When W2RuCo5 (Amm2) is calculated with r²SCAN+rVV10 (remark: doubtful: it includes the strain energy of another functional's geometry), the heat of formation is 0.10 eV/atom. We ran PBEsol on YSc2P3 (I4/mmm) and found that its theoretical density is 3.857 g/cm^3, its mean nearest-neighbour distance is 2.634 Å, its lattice parameter a is 3.813 Å, its c-axis length is 16.09 Å and its average P-site bond length (6 nearest neighbors) is 2.692 Å. When delafossite YCuO2 (R-3m) (+1.2% biaxial strain in the (10-10) plane) is calculated with QSGW, the calculated lowest direct band-gap energy E_dir is 5.651 eV. We ran HSE06 on UMn2Ge2 (I4/mmm) and found that its spin polarisation near the Fermi level is -5.38 % and its largest on-site spin moment is 3.584 Bohr magnetons.